orthorhombic KIn(TeO3)2 in Pnma | r2SCAN | wavenumber of the most intense infrared band 703 cm^-1 | I_IR of the strongest band 1458 km/mol | sum of infrared (IR) band intensities 5296 km/mol | maximum polar LO phonon wavenumber 813 cm^-1